According to DFT-r2SCAN, Pd$_4$Te (space group Fdd2, No. 43) has a compression modulus of 136 GPa.